[optB88-vdW//rev-vdW-DF2] the reaction NiCl2* + H* → NiCl* + HCl* on Ni/Si-terminated NiSi(111) precovered with 2.6 H per nm², 1.16 nm² cell (remark: the same calculation in rev-vdW-DF2 missed its lab check on clean surfaces' barriers; the layer rearranges into a higher form than its reference, and a lower one may exist; the barrier may be too low, as DFT didn't follow the whole path): reverse activation barrier from the separately adsorbed products = 0.22 eV
[optB88-vdW//rev-vdW-DF2] H2(ads) → 2 H(ads) on the Ru(0001) surface with a preadsorbed MeCp coverage of 2.5 nm⁻², lateral cell area: 1.59 nm² (remark: the same calculation in rev-vdW-DF2 missed its lab check on clean surfaces' barriers): reverse activation barrier from the separately adsorbed products = 0.81 eV, energy of the transition state relative to the gas-phase reactant = -0.26 eV
[rev-vdW-DF2] MoOBr* → MoBr* + O* step on Mo3Si(110) with Si termination and 8.9 O per nm² preadsorbed, lateral cell area: 1.35 nm² (remark: this method missed its lab check on clean surfaces' barriers; the surface itself rearranges; the layer rearranges into a lower form than its reference; the layer has a lower arrangement that the search missed; the layer rearranges into a higher form than its reference, and a lower one may exist): reverse activation barrier from the separately adsorbed products = 0.83 eV
[RPBE//rev-vdW-DF2] loss of one H atom from adsorbed N2H4 to the Mo(110) surface, leaving NH2NH* and H*, at a CO precoverage of 12.5 per nm², lateral cell area: 1.12 nm²: reverse activation barrier from the separately adsorbed products = 1.67 eV, energy of the transition state less that on the clean surface, both relative to the gas = 1.76 eV
[optB88-vdW//rev-vdW-DF2] reaction SiH3Cl* → SiH3* + Cl* on Si-terminated tetragonal MoSi2(112) precovered with 3.6 (Cp) per nm², lateral cell area: 1.65 nm² (remark: the same calculation in rev-vdW-DF2 missed its lab check on clean surfaces' barriers; the layer rearranges into a higher form than its reference, and a lower one may exist; the barrier may be too high, as the path starts above the reactants' lowest state; the search may have missed a lower arrangement of the layer): reverse activation barrier from the separately adsorbed products = 1.52 eV
[RPBE//rev-vdW-DF2] CoH(PF3)4* dissociation to CoH(PF3)3* + PF3* on Si-precovered CoSi(100) (Co/Si termination, 15.4 Si adatoms nm⁻²), lateral cell area: 1.56 nm² (remark: the layer is metastable; a lower path, on which other bonds change too, may exist): reverse activation barrier from the separately adsorbed products = 1.65 eV, energy of the transition state relative to the gas-phase reactant = 1.93 eV
[RPBE//rev-vdW-DF2] Ir(C2H4)* → Ir* + C2H4* (IrAl(110), Al/Ir-terminated, precovered with 5.9 AlCl nm⁻²), lateral cell area: 1.02 nm² (remark: an adsorbed state may be short-lived; the layer rearranges into a higher form than its reference, and a lower one may exist; only an estimate, as no saddle converged): reverse activation barrier from the separately adsorbed products = 1.58 eV
[RPBE//rev-vdW-DF2] SiH2Cl2(ads) → SiHCl2(ads) + H(ads) on NbSi2(10-12) (Si termination, Si precoverage 13.7 nm⁻²), lateral cell area: 1.53 nm² (remark: the surface itself rearranges; the layer has a lower arrangement that the search missed): reverse activation barrier from the separately adsorbed products = 1.76 eV
[optB88-vdW//rev-vdW-DF2] cleavage of Si3H8* into SiH3SiHSiH3* + H* on a δ-Ni2Si(100) slab (cell axes b < a < c) terminated by Ni and pre-covered by 13.4 Si per nm², lateral cell area: 1.05 nm² (remark: the same calculation in rev-vdW-DF2 missed its lab check on clean surfaces' barriers; the surface itself rearranges): reverse activation barrier from the separately adsorbed products = 1.89 eV
[rev-vdW-DF2] elementary step H2* → 2H* on Ir(211) in the presence of 1.8 CH2CHCH2* per nm², lateral cell area: 1.09 nm² (remark: this method missed its lab check on clean surfaces' barriers; the saddle is mainly another motion than the bond's breaking): reverse activation barrier from the separately adsorbed products = 1.62 eV, energy of the transition state relative to the gas-phase reactant = 0.12 eV
[optB88-vdW//rev-vdW-DF2] cleavage of adsorbed SiH2Cl2 to adsorbed SiH2Cl plus adsorbed Cl on Ru/Si-terminated CsCl-type RuSi(110) precovered to 6.2 CO per nm², lateral cell area: 0.97 nm² (remark: the same calculation in rev-vdW-DF2 missed its lab check on clean surfaces' barriers; the surface itself rearranges): reverse activation barrier from the separately adsorbed products = 1.03 eV
[RPBE//rev-vdW-DF2] loss of one H atom from adsorbed CH3OH to the Rh(211) surface, leaving CH2OH* and H*, at a CH2CHCH2 precoverage of 2.8 per nm², lateral cell area: 1.07 nm²: reverse activation barrier from the separately adsorbed products = 0.72 eV, energy of the transition state less that on the clean surface, both relative to the gas = 0.68 eV